Calculated properties

crystalline Si3Ge (P-4m2) with 2.5×10²⁰ cm⁻³ of Te impurities at 2.08% Ge-site occupancy, ordered alloy supercell, periodic charge-neutral doping, pristine r2SCAN lattice constants, SOC not included | TASK on r2SCAN geometries (remark: not checked against measurements; its carriers are neither clearly free nor bound; the conduction band edge is ill-defined) | conduction band edge shift ΔEc on doping (lowest split level): -0.213 eV | spectral weight of the lowest sublevel of the split CBM: 79 % | doping-induced shift of the second-lowest level of the split conduction band edge: 0.248 eV | spectral weight of the second-lowest sublevel of the split CBM: 13 %
Al-substituted Ge (Fd-3m, dopant site fraction 3.12%, dopant density 1.4×10²¹ cm⁻³), neutral dopants in a periodic supercell, undoped r2SCAN lattice parameters, without SOC, CBM taken at L | HSE06 on r2SCAN geometries (remark: not checked against measurements) | conduction band edge shift ΔEc on doping (lowest split level): 0.037 eV | spectral weight of the lowest sublevel of the split CBM: 74 % | doping-induced shift of the second-lowest level of the split conduction band edge: 0.393 eV | spectral weight of the second-lowest sublevel of the split CBM: 20 %